Simulation summary

Task: estimate the optPBE-vdW result for a (110)-oriented film of HfTiCu (thickness of about 11 Å, with substitution of the outermost Cu by Au).
Answer: work function 4.29 eV

Task: estimate the r2SCAN+SOC result for Ta2Nb4CN5 (100) (C2/m) (d_slab = 5.6 Å).
Answer: work function 3.44 eV

Task: estimate the r2SCAN result for the (10-10) surface of Ca4RhAg3 (R-3m) (7.3 Å film).
Answer: work function 2.87 eV

Q: What does vdW-DF-C09 give for TiZn3 (0001) (P63/mmc) (d_slab = 8.5 Å)?
A: The work function is 3.74 eV.

Q: What does v2-sregTM give for CuZn2Al (100) (I4/mmm) (d_slab = 3.8 Å)?
A: The work function is 4.25 eV.

Task: estimate the HSEsol result for NbRu3 (0001) (P63/mmc) (d_slab = 6.5 Å) (remark: doubtful: the k-mesh, or the interpolation on it, may be too coarse).
Answer: work function 4.55 eV

Q: What does HSE06 give for a (001)-oriented film of Hf2Pd2Au (slab thickness of about 10 Å, indexed in the ordered cell, Au atoms nearest the surface replaced with Ni)?
A: The work function is 4.10 eV.

Task: estimate the r2SCAN result for Rh2Cu2Zn3 (0001) (R-3m) (d_slab = 6.0 Å).
Answer: work function 4.55 eV

Q: What does HSE06 give for the (100) surface of Pt2Cu (Cmcm) (7.5 Å film)?
A: The work function is 5.22 eV.

Q: What does r2SCAN give for BaAl2Ge2 (100) (I4/mmm) (d_slab = 6.4 Å)?
A: The work function is 3.84 eV.

Task: estimate the r2SCAN result for Ta2Sn (101) (I4/mmm) (d_slab = 9.8 Å).
Answer: work function 3.34 eV

Q: What does LDA give for TaRhCoZn (100) (I-4m2) (d_slab = 8.0 Å)?
A: The work function is 4.50 eV.

Task: estimate the PBEsol result for Ru2CoNi2Al3 (11-20) (R3m) (d_slab = 6.1 Å).
Answer: work function 4.89 eV

Task: estimate the HSEsol+SOC result for the (11-20) surface of TaW2MoN4 (P-6m2) (4.3 Å film).
Answer: work function 4.18 eV

Q: What does optB88-vdW give for Sc5Ru4Rh (110) (P4/mmm) (d_slab = 4.5 Å)?
A: The work function is 3.83 eV.

Q: What does vdW-DF-cx give for NiFe (100) (P4/nmm) (d_slab = 3.7 Å)?
A: The work function is 4.08 eV.

Task: estimate the r2SCAN result for a (001) film of CrIr2 (about 8 Å thick ({0001} on the underlying hexagonal axes)).
Answer: work function 5.23 eV

Q: What does PBEsol give for BaAu2Al3 (110) (C2/m) (d_slab = 4.2 Å)?
A: The work function is 2.70 eV.

Q: What does r2SCAN give for BaMg2Ga6 (100) (Immm) (d_slab = 8.6 Å)?
A: The work function is 3.70 eV.

Q: What does PBEsol give for Ir5Rh4 (001) (Immm) (d_slab = 22.8 Å)?
A: The work function is 5.54 eV.

Task: estimate the PBEsol result for Ru3Ir2Co (10-10) (P-3m1) (d_slab = 4.6 Å).
Answer: work function 4.94 eV

Task: estimate the optB88-vdW result for WCuAl (11-20) (P3112) (d_slab = 8.8 Å).
Answer: work function 4.63 eV

Q: What does LDA give for AgInZrTe3 (010) (P21/m) (d_slab = 10.2 Å)?
A: The work function is 4.91 eV.

Q: What does r2SCAN give for RuRh2Pd (110) (P4/mmm) (d_slab = 7.6 Å)?
A: The work function is 4.98 eV.